Computed values

| compound | space group | functional | remark | formation energy [eV/atom] |
|---|---|---|---|---|
| W2ReO9 | Cmmm, #65 | LDA | doubtful: it includes the strain energy of another functional's geometry | -2.32 |
| SnCdS2 | P4/mmm, #123 | PBE | - | -0.44 |
| InGaSSe | Pm, #6 | LDA | doubtful: it includes the strain energy of another functional's geometry | -0.59 |
| Ca2TeO5 | C2/c | PBEsol | - | -2.26 |
| Sn2CuO3 | Cmm2 | rSCAN | doubtful: it includes the strain energy of another functional's geometry | -1.13 |
| SnCuO2 | P4mm | LDA | doubtful: it includes the strain energy of another functional's geometry | -1.00 |
| RuPtCu2Al8 | C222 | PBEsol | - | -0.38 |
| Zr5CrN6 | Pmmm, #47 | optB88-vdW | doubtful: it includes the strain energy of another functional's geometry | -1.72 |
| Fe2Co4ZnSi | R-3m | r2SCAN | doubtful: it includes the strain energy of another functional's geometry | -0.29 |
| Ir2PdNiGe4 | Pm, #6 | PBE | doubtful: it includes the strain energy of another functional's geometry | -0.34 |
| CoNiSi4 | R-3m | LDA | doubtful: it includes the strain energy of another functional's geometry | -0.57 |
| Sn5Si9 | R3m | PBE | - | 0.15 |